First-principles data

Formula; System; Theory; Remark; Result
Hf0.5Zr0.5O2 (polar orthorhombic Pca2₁) doped with Al on 6.25% of the cation sublattice and charge-balanced by vacancies on 1.56% of O sites; uniform switching with polar-spacer interchange, (001) film, ε_biax = -1%, one quasirandom Hf15Zr15Al2O63 cell; r2SCAN+rVV10; -; "transition-state cell volume normalized per cation site 32.75 Å³; calculated bandgap (at the transition state) 4.07 eV"
tetragonal (P42/nmc) ZrO2 with N on 3.12% of the anion sites and H on 3.12% of the anion sites; stress-free, Zr32O60N2H2 cell; r2SCAN+rVV10; -; cell volume divided by the number of cation sites 33.46 Å³
Ca-doped m-ZrO2 (P21/c), 3.12 cat% Ca, with 1.56% compensating O vacancies; lattice-matched to the polar phase's (111) plane under +1% biaxial strain, own minimum-energy orientation, cation disorder from a single Zr31CaO63 SQS; r2SCAN+rVV10; -; "cell volume divided by the number of cation sites 33.68 Å³; mean biaxial stress (tension positive) -4.5 GPa"
cation-deficient wurtzite AlN with 2.08% of cation sites vacant to compensate Zr on 6.25% of cation sites; (0001) film, ε_xx = ε_yy = -3%, single SQS cell (Al44Zr3N48); r2SCAN+rVV10; -; "cell volume divided by the number of cation sites 20.44 Å³; c/a 1.656; average internal structural parameter u 0.3771; mean biaxial stress (tension positive) -14.4 GPa"
tetragonal Sr:ZrO2 (space group P42/nmc) with 6.25% Sr on the cation sublattice, 3.12% compensating vacancies on the O sublattice and sequential dopant filling of adjacent cation layers perpendicular to the polar phase's c axis; Zr30Sr2O62 supercell, zero stress; r2SCAN+rVV10; the tetragonal cell is distorted, and is tetragonal only on average; cell volume divided by the number of cation sites 34.17 Å³
Pca2₁ Hf0.5Zr0.5O2; -1% biaxially strained (001) film, disorder represented by a single Hf16Zr16O64 SQS, concerted polarization flip along the tetragonal pathway; r2SCAN+rVV10; -; "transition-state cell volume normalized per cation site 33.10 Å³; calculated bandgap (at the transition state) 4.90 eV"
Gd-doped layered hexagonal Al0.83Sc0.17N (8.33% of cation sites, layers held flat); unstressed, disorder represented by a single Al36Sc8Gd4N48 quasirandom cell; r2SCAN+rVV10; -; "cell volume divided by the number of cation sites 21.97 Å³; c/a 1.268"
Nb,N-codoped polar orthorhombic HfO2 (Pca2₁) with Nb on 3.12% of cation sites and N on 1.56% of anion sites; 0 GPa, one Hf31NbO63N quasirandom supercell, spatially uniform +P to −P switching, tetragonal pathway; r2SCAN+rVV10; -; "transition-state cell volume normalized per cation site 33.22 Å³; calculated bandgap (at the transition state) 3.88 eV"
Dy-doped layered hexagonal AlN (16.7% of cation sites, layers held flat); unstressed, disorder represented by a single Al40Dy8N48 quasirandom cell; r2SCAN+rVV10; -; "cell volume divided by the number of cation sites 21.94 Å³; c/a 1.293"
polar orthorhombic HfO2 (space group 29) with a cation-site Sn fraction of 6.25%; (111) film, ε_xx = ε_yy = 0%, single SQS cell (Hf30Sn2O64); r2SCAN+rVV10; -; "cell volume divided by the number of cation sites 33.10 Å³; mean polar off-site displacement of the anion sublattice from fluorite 0.281 Å; mean biaxial stress (tension positive) -0.2 GPa"
charge-compensated V-doped polar orthorhombic ZrO2 (Pca2_1) with V on 12.5% and vacancies on 3.12% of the cation sites; unstressed, disorder represented by a single Zr27V4O64 quasirandom cell; r2SCAN+rVV10; -; "cell volume divided by the number of cation sites 33.85 Å³; mean polar off-site displacement of the anion sublattice from fluorite 0.202 Å"
polar orthorhombic (Pca21) HfO2 with Y on 12.5% of the cation sites and Ta on 12.5% of the cation sites; no applied stress, Hf24Y4Ta4O64 quasirandom supercell (one configuration), homogeneous reversal via polar-spacer layer interchange; r2SCAN+rVV10; another path to the same state is lower; "transition-state cell volume normalized per cation site 35.59 Å³; calculated bandgap (at the transition state) 4.61 eV"
La-doped wurtzite Al0.67Sc0.33N with La on 8.33% of cation sites; ε = -2% (biaxial), (0001) film, Al28Sc16La4N48 SQS supercell, collective wurtzite-to-wurtzite inversion via the layered-hexagonal geometry; r2SCAN+rVV10; -; "transition-state cell volume normalized per cation site 22.03 Å³; lattice parameter ratio c/a of the transition-state structure 1.465; calculated bandgap (at the transition state) 1.57 eV"
Zn-doped rocksalt AlN with 12.5% cation substitution and charge-compensating vacancies on 4.17% of the nitrogen sites; unstressed, disorder represented by a single Al42Zn6N46 quasirandom cell; r2SCAN+rVV10; -; cell volume divided by the number of cation sites 16.93 Å³
polar orthorhombic (Pca21) Hf0.75Zr0.25O2 with uncompensated vacancies on 3.12% of the O sites; stress-free, one quasi-random Hf24Zr8O62 cell, lowest unconstrained path found for polarization reversal in 32 formula units; r2SCAN+rVV10; -; "transition-state cell volume normalized per cation site 32.90 Å³; calculated bandgap (at the transition state) 1.82 eV"
tetragonal P42/nmc Hf0.5Zr0.5O2 with Cd substituting 6.25% of the cation sites and charge-compensating vacancies on 3.12% of the O sites; unstressed, disorder represented by a single Hf15Zr15Cd2O62 quasirandom cell; r2SCAN+rVV10; the tetragonal cell is distorted, and is tetragonal only on average; cell volume divided by the number of cation sites 33.49 Å³
Ga-doped wurtzite Al0.75Sc0.25N with Ga on 16.7% of cation sites; (0001)-oriented film at +3% biaxial strain, single Al28Sc12Ga8N48 special quasirandom structure, lowest unconstrained polarization-switching path found for 48 formula units; r2SCAN+rVV10; -; "transition-state cell volume normalized per cation site 23.31 Å³; lattice parameter ratio c/a of the transition-state structure 1.465; calculated bandgap (at the transition state) 2.93 eV"
magnesium-doped ZrO2, antipolar orthorhombic phase (Pbca), 3.12% of cation sites doped, 1.56% of oxygen sites vacant as compensation; lattice-matched to the polar phase's (001) plane under +2% biaxial strain, own minimum-energy orientation, cation disorder from a single Zr31MgO63 SQS; r2SCAN+rVV10; -; "cell volume divided by the number of cation sites 34.30 Å³; mean biaxial stress (tension positive) 6.6 GPa"
wurtzite Ga0.75Sc0.25N doped with O (12.5% of anion sites), charge-compensated by cation vacancies (4.17% of cation sites); cell relaxed to zero stress, single Ga34Sc12N42O6 SQS, all units switched together via the layered hexagonal phase; r2SCAN+rVV10; -; "transition-state cell volume normalized per cation site 22.98 Å³; lattice parameter ratio c/a of the transition-state structure 1.318; calculated bandgap (at the transition state) 2.12 eV"
Ge-doped polar orthorhombic (Pca2_1) Hf0.5Zr0.5O2 with Ge on 3.12% of the cation sites and uncompensated vacancies on 1.56% of the O sites; unstressed, disorder represented by a single Zr16Hf15GeO63 quasirandom cell; r2SCAN+rVV10; -; "cell volume divided by the number of cation sites 33.58 Å³; mean polar off-site displacement of the anion sublattice from fluorite 0.266 Å"
polar o-phase HfO2 (Pca2_1) doped with Al on 6.25% of cation sites, with 1.56% of the O sites vacant for charge compensation and a further 1.56% vacant uncompensated; 0 GPa, one Hf30Al2O62 quasirandom supercell, spatially uniform +P to −P switching, cross-plane oxygen motion through Pbcm; r2SCAN+rVV10; -; "transition-state cell volume normalized per cation site 31.95 Å³; calculated bandgap (at the transition state) 1.55 eV"
polar orthorhombic (Pca21) Hf0.5Zr0.5O2 with Ga on 12.5% of the cation sites and Ta on 12.5% of the cation sites; no applied stress, Hf12Zr12Ga4Ta4O64 quasirandom supercell (one configuration), homogeneous reversal via polar-spacer layer interchange; r2SCAN+rVV10; another path to the same state is lower; "transition-state cell volume normalized per cation site 34.43 Å³; calculated bandgap (at the transition state) 4.34 eV"
Hf0.5Zr0.5O2 (polar orthorhombic Pca2₁) doped with Mg on 3.12% of the cation sublattice and charge-balanced by vacancies on 1.56% of O sites; (111)-oriented film at -2% biaxial strain, single Zr16Hf15MgO63 special quasirandom structure, lowest unconstrained polarization-switching path found for 32 formula units; r2SCAN+rVV10; -; "transition-state cell volume normalized per cation site 33.03 Å³; calculated bandgap (at the transition state) 4.20 eV"
Y-doped wurtzite AlN with Y on 33.3% of cation sites; (0001) film, ε_xx = ε_yy = +3%, single SQS cell (Al32Y16N48); r2SCAN+rVV10; -; "cell volume divided by the number of cation sites 25.74 Å³; c/a 1.452; average internal structural parameter u 0.4080; mean biaxial stress (tension positive) 7.3 GPa"
Gd-doped wurtzite Ga0.75Sc0.25N with Gd on 2.08% of cation sites; unstressed, disorder represented by a single Ga35Sc12GdN48 quasirandom cell; r2SCAN+rVV10; -; "cell volume divided by the number of cation sites 24.25 Å³; c/a 1.587; average internal structural parameter u 0.3841"
lanthanum and niobium co-doped tetragonal-phase HfO2 (P42/nmc), at 12.5% and 12.5% of cation sites, respectively; unstressed, disorder represented by a single Hf24La4Nb4O64 quasirandom cell; r2SCAN+rVV10; -; cell volume divided by the number of cation sites 34.44 Å³
Y,F-codoped polar orthorhombic ZrO2 (Pca2₁) with Y on 6.25% of cation sites and F on 3.12% of anion sites; 0 GPa, one Zr30Y2O62F2 quasirandom supercell, spatially uniform +P to −P switching, tetragonal pathway; r2SCAN+rVV10; -; "transition-state cell volume normalized per cation site 34.33 Å³; calculated bandgap (at the transition state) 4.66 eV"
ZrO2 (polar orthorhombic Pca2₁) doped with Yb on 6.25% of the cation sublattice and charge-balanced by vacancies on 1.56% of O sites; no applied stress, Zr30Yb2O63 quasirandom supercell (one configuration), homogeneous reversal via polar-spacer layer interchange; r2SCAN+rVV10; 4f levels left out; "transition-state cell volume normalized per cation site 34.18 Å³; calculated bandgap (at the transition state) 4.08 eV"
Zn-Si codoped zincblende AlN with 16.7% and 16.7% of the cations replaced, respectively; unstressed, disorder represented by a single Al32Zn8Si8N48 quasirandom cell; r2SCAN+rVV10; -; cell volume divided by the number of cation sites 20.74 Å³
HfO2 (polar orthorhombic Pca2₁) doped with Gd on 6.25% of the cation sublattice and charge-balanced by vacancies on 1.56% of O sites; zero pressure, single Hf30Gd2O63 SQS realization, lowest switching path found with all atoms free to move independently, 32 f.u.; r2SCAN+rVV10; 4f levels left out; "transition-state cell volume normalized per cation site 33.24 Å³; calculated bandgap (at the transition state) 3.94 eV"
polar orthorhombic (Pca21) ZrO2 with Sr on 3.12% of the cation sites and compensating vacancies on 1.56% of the O sites; (111) film at -2% biaxial strain, one quasi-random Zr31SrO63 cell, uniform polarization reversal with oxygen crossing the cation planes, through Pbcm; r2SCAN+rVV10; -; "transition-state cell volume normalized per cation site 32.89 Å³; calculated bandgap (at the transition state) 3.81 eV"
wurtzite GaN with Lu on 16.7% of the cation sites; (0001) film at +2% biaxial strain, one quasi-random Ga40Lu8N48 cell; r2SCAN+rVV10; -; "cell volume divided by the number of cation sites 24.72 Å³; c/a 1.545; average internal structural parameter u 0.3883; mean biaxial stress (tension positive) 6.5 GPa"